Formula	Symmetry	Method	Result
AgO6PtTe	C2/c, #15	r²SCAN	volume 12.6 Å³ per atom
Ag2GeHgSe4 (101)	I-42m, #121	r2SCAN+rVV10	surface energy 0.37 J/m²